Simulation summary

At the PBEsol level, indium-doped wurtzite Ga$_{0.75}$Sc$_{0.25}$N (2.08% of cation sites) (fully relaxed, single Ga$_{35}$Sc$_{12}$InN$_{48}$ SQS, single domain) (remark: the same calculation in r2SCAN+rVV10 missed its lab check) shows a piezoelectric modulus d$_{33}$ of 9.2 pm/V, a piezoelectric modulus d$_{31}$ of -3.8 pm/V, a piezoelectric modulus d$_{15}$ of -3.7 pm/V and a substrate-clamped piezoelectric response d33,f along c of 5.77 pm/V.
At the r2SCAN+rVV10 level, (Zn, Ta)-codoped w-GaN with Zn on 8.33% and Ta on 4.17% of cation sites (fully relaxed, single Ga$_{42}$Zn$_4$Ta$_2$N$_{48}$ SQS, single domain) (remark: this method missed its lab check) shows a piezoelectric modulus d$_{33}$ of 3.2 pm/V, a piezoelectric modulus d$_{31}$ of -1.6 pm/V, a piezoelectric modulus d$_{15}$ of -3.2 pm/V and a substrate-clamped piezoelectric response d33,f along c of 2.32 pm/V.
According to PBEsol, polar orthorhombic HfO$_2$ doped with 6.25% Y (cation-site basis) with both compensating (1.56%) and uncompensated (3.12%) vacancies on the O sites (at zero stress, single quasirandom Hf$_{30}$Y$_2$O$_{61}$ supercell without domain walls, tensor axes: 1 long axis, 3 along P (P = 0 in fluorite)) (remark: not checked against measurements; an electronic state is unsure) has a piezoelectric modulus d$_{33}$ of -2.9 pm/V, a piezoelectric modulus d$_{31}$ of -1.7 pm/V, a piezoelectric modulus d$_{32}$ of -1.7 pm/V, a piezoelectric modulus d$_{15}$ of -2.0 pm/V, a piezoelectric modulus d$_{24}$ of 7.2 pm/V and a substrate-clamped piezoelectric response d33,f along c of -4.06 pm/V.
According to r2SCAN, Lu-doped polar orthorhombic ZrO$_2$ (Pca2₁) with Lu on 18.8% of cation sites and charge-compensating vacancies on 4.69% of O sites (at zero stress, single quasirandom Zr$_{26}$Lu$_6$O$_{61}$ supercell without domain walls, tensor axes: 1 long axis, 3 along P (P = 0 in fluorite)) (remark: not checked against measurements; the polar phase is strongly distorted; functionals disagree widely) has a piezoelectric modulus d$_{33}$ of 1.5 pm/V and a substrate-clamped piezoelectric response d33,f along c of 0.79 pm/V.
At the r2SCAN level, (Li, Si)-codoped w-GaN with Li on 8.33% and Si on 16.7% of cation sites (fully relaxed, single Ga$_{36}$Si$_8$Li$_4$N$_{48}$ SQS, single domain) (remark: the same calculation in r2SCAN+rVV10 missed its lab check) shows a piezoelectric modulus d$_{33}$ of 2.5 pm/V, a piezoelectric modulus d$_{31}$ of -1.2 pm/V, a piezoelectric modulus d$_{15}$ of -2.6 pm/V and a substrate-clamped piezoelectric response d33,f along c of 1.93 pm/V.
At the HSE06 level, wurtzite AlN with Mg on 8.33% of the cation sites and V on 4.17% of the cation sites (stress-free, one quasi-random Al42Mg4V2N48 cell, single domain) (remark: the same calculation in r2SCAN+rVV10 missed its lab check) shows a piezoelectric modulus d$_{33}$ of 6.2 pm/V, a piezoelectric modulus d$_{31}$ of -2.5 pm/V, a piezoelectric modulus d$_{15}$ of -2.5 pm/V and a substrate-clamped piezoelectric response d33,f along c of 4.60 pm/V.
At the LDA level, polar orthorhombic (Pca21) Hf0.75Zr0.25O2 with Ba on 3.12% of the cation sites and compensating vacancies on 1.56% of the O sites (stress-free, one quasi-random Hf23Zr8BaO63 cell, single domain, axis 1 the long one and 3 along the polarization as counted from fluorite) (remark: not checked against measurements) shows a piezoelectric modulus d$_{33}$ of -3.1 pm/V, a piezoelectric modulus d$_{31}$ of -1.0 pm/V, a piezoelectric modulus d$_{32}$ of -3.0 pm/V, a piezoelectric modulus d$_{15}$ of -1.8 pm/V, a piezoelectric modulus d$_{24}$ of 7.0 pm/V and a substrate-clamped piezoelectric response d33,f along c of -4.42 pm/V.
According to PBEsol, scandium-doped wurtzite AlN (4.17% of cation sites) (fully relaxed, single Al$_{46}$Sc$_2$N$_{48}$ SQS, single domain) has a piezoelectric modulus d$_{33}$ of 7.1 pm/V, a piezoelectric modulus d$_{31}$ of -2.9 pm/V, a piezoelectric modulus d$_{15}$ of -3.1 pm/V and a substrate-clamped piezoelectric response d33,f along c of 5.11 pm/V.
At the r2SCAN level, wurtzite GaN with Ge on 6.25% of the cation sites and compensating vacancies on 2.08% of the cation sites (stress-free, one quasi-random Ga44Ge3N48 cell, single domain) (remark: the same calculation in r2SCAN+rVV10 missed its lab check) shows a piezoelectric modulus d$_{33}$ of 2.6 pm/V, a piezoelectric modulus d$_{31}$ of -1.3 pm/V, a piezoelectric modulus d$_{15}$ of -3.0 pm/V and a substrate-clamped piezoelectric response d33,f along c of 1.94 pm/V.
At the r2SCAN+rVV10 level, Ga-doped polar orthorhombic Hf$_{0.5}$Zr$_{0.5}$O$_2$ (Pca2₁) with Ga on 6.25% of cation sites and charge-compensating vacancies on 1.56% of O sites (at zero stress, single quasirandom Hf$_{15}$Zr$_{15}$Ga$_2$O$_{63}$ supercell without domain walls, tensor axes: 1 long axis, 3 along P (P = 0 in fluorite)) (remark: not checked against measurements) shows a piezoelectric modulus d$_{33}$ of -1.5 pm/V, a piezoelectric modulus d$_{31}$ of -3.0 pm/V, a piezoelectric modulus d$_{32}$ of -2.7 pm/V, a piezoelectric modulus d$_{15}$ of -3.3 pm/V, a piezoelectric modulus d$_{24}$ of 12.0 pm/V and a substrate-clamped piezoelectric response d33,f along c of -3.20 pm/V.
At the HSE06 level, polar orthorhombic (Pca2_1) Hf$_{0.5}$Zr$_{0.5}$O$_2$, Si on 6.25% of cation sites, uncompensated O vacancies on 1.56% of O sites (at zero stress, single quasirandom Hf$_{15}$Zr$_{15}$Si$_2$O$_{63}$ supercell without domain walls, tensor axes: 1 long axis, 3 along P (P = 0 in fluorite)) (remark: not checked against measurements; the polar phase is strongly distorted; uncertain, as one strain is very soft) shows a piezoelectric modulus d$_{33}$ of -14.0 pm/V, a piezoelectric modulus d$_{31}$ of -22.4 pm/V, a piezoelectric modulus d$_{32}$ of -3.9 pm/V, a piezoelectric modulus d$_{15}$ of -105.4 pm/V and a piezoelectric modulus d$_{24}$ of 5.7 pm/V.
According to r2SCAN, (Na, Al)-codoped w-ZnO with Na on 16.7% and Al on 16.7% of cation sites (fully relaxed, single Zn$_{32}$Na$_8$Al$_8$O$_{48}$ SQS, single domain) (remark: the same calculation in r2SCAN+rVV10 missed its lab check) has a piezoelectric modulus d$_{33}$ of 13.3 pm/V, a piezoelectric modulus d$_{31}$ of -6.1 pm/V, a piezoelectric modulus d$_{15}$ of -11.2 pm/V and a substrate-clamped piezoelectric response d33,f along c of 6.80 pm/V.
According to LDA, wurtzite Al$_{0.67}$Sc$_{0.33}$N co-doped with Ca on 8.33% of cation sites and O on 8.33% of anion sites (fully relaxed, single Al$_{28}$Sc$_{16}$Ca$_4$N$_{44}$O$_4$ SQS, single domain) (remark: the same calculation in r2SCAN+rVV10 missed its lab check) has a piezoelectric modulus d$_{33}$ of 35.3 pm/V, a piezoelectric modulus d$_{31}$ of -13.3 pm/V, a piezoelectric modulus d$_{15}$ of -3.6 pm/V and a substrate-clamped piezoelectric response d33,f along c of 15.06 pm/V.
At the r2SCAN level, ferroelectric Pca21-phase HfO$_2$ with uncompensated V_O (3.12% of O sites) (σ = 0, Hf$_{32}$O$_{62}$ simulation cell, monodomain, direction 1 = longest axis, direction 3 = +P defined from the fluorite structure) (remark: not checked against measurements) shows a piezoelectric modulus d$_{33}$ of -2.5 pm/V, a piezoelectric modulus d$_{31}$ of -2.9 pm/V, a piezoelectric modulus d$_{32}$ of -1.7 pm/V, a piezoelectric modulus d$_{15}$ of -2.5 pm/V, a piezoelectric modulus d$_{24}$ of 6.7 pm/V and a substrate-clamped piezoelectric response d33,f along c of -3.91 pm/V.
At the r2SCAN+rVV10 level, Sb-doped polar orthorhombic Hf$_{0.5}$Zr$_{0.5}$O$_2$ (Pca2₁) with Sb on 12.5% of cation sites and charge-compensating vacancies on 3.12% of O sites (at zero stress, single quasirandom Hf$_{14}$Zr$_{14}$Sb$_4$O$_{62}$ supercell without domain walls, tensor axes: 1 long axis, 3 along P (P = 0 in fluorite)) (remark: not checked against measurements; uncertain, as one strain is very soft; functionals disagree widely) shows a piezoelectric modulus d$_{33}$ of -5.2 pm/V.
According to PBEsol, polar orthorhombic ZrO$_2$ (space group Pca2_1) with 6.25% of the cations replaced by Ga and 6.25% by Ta (at zero stress, single quasirandom Zr$_{28}$Ga$_2$Ta$_2$O$_{64}$ supercell without domain walls, tensor axes: 1 long axis, 3 along P (P = 0 in fluorite)) (remark: not checked against measurements) has a piezoelectric modulus d$_{33}$ of -2.4 pm/V, a piezoelectric modulus d$_{31}$ of -5.1 pm/V, a piezoelectric modulus d$_{32}$ of -3.1 pm/V, a piezoelectric modulus d$_{15}$ of -4.8 pm/V, a piezoelectric modulus d$_{24}$ of 12.4 pm/V and a substrate-clamped piezoelectric response d33,f along c of -4.76 pm/V.